Within SOGGA, the Ni$_6$SnSe$_2$ (100) surface (space group I4mm, #107) (5.5 Å thick film) (remark: doubtful: it includes the strain energy of another functional's geometry) is found to have a surface energy of 1.49 J/m^2.
the Au$_2$Ag$_3$ (100) surface (space group Fdd2, #43) (9.7 Å thick film) was studied in DFT (LDA) (remark: doubtful: it includes the strain energy of another functional's geometry), where its surface energy equals 1.17 J/m^2.
The (010) surface of Ga5AlP4As2 (space group Cm) (17.5 Å film) was studied in SCAN+rVV10 (remark: doubtful: it includes the strain energy of another functional's geometry), where its surface energy equals 0.90 J/m^2.
the Heusler UNi$_2$Sn (110) surface (6.8 Å thick film) was studied in DFT (LDA) (remark: doubtful: it includes the strain energy of another functional's geometry), where its surface energy equals 1.72 J/m^2.
the Pt$_3$Bi$_4$Te$_2$ (10$\bar{1}$0) surface (space group P31m, #157) (18.3 Å thick film) was studied in HISS (remark: doubtful: it includes the strain energy of another functional's geometry), where its surface energy equals 0.65 J/m^2.
the Ca$_6$O$_5$F (010) surface (space group C2/m, #12) (15.2 Å thick film) was studied in r2SCAN+D3(BJ), where its surface energy equals 1.43 J/m^2.
Within DFT-r2SCAN, the Fe$_2$Co$_3$Ni$_2$ (100) surface (space group C2/m, #12) (3.8 Å thick film) is found to have a surface energy of 2.61 J/m^2.
Within PET-OMat-S (machine-learned potential), the LaRuIrB$_2$ (100) surface (space group I$\bar{4}$m2, #119) (5.9 Å thick film) is found to have a surface energy of 2.00 J/m^2.
The (010) surface of Nb3W3Mo2 (space group Immm) (9.0 Å film) was studied in DFT-r2SCAN, where its surface energy equals 2.93 J/m^2.
the Sr$_2$Pd$_4$P$_3$ (100) surface (space group I$\bar{4}$m2, #119) (4.2 Å thick film) was studied in DFT-r2SCAN, where its surface energy equals 1.19 J/m^2.
Within DFT-r2SCAN, the Ti$_2$MoSb (110) surface (space group P4/mmm, #123) (4.8 Å thick film) is found to have a surface energy of 1.24 J/m^2.
Within DFT-HSE06, the (110) surface of Hf5Pd3 (space group P4/mmm) (6.9 Å film) (remark: doubtful: it includes the strain energy of another functional's geometry) is found to have a surface energy of 1.86 J/m^2.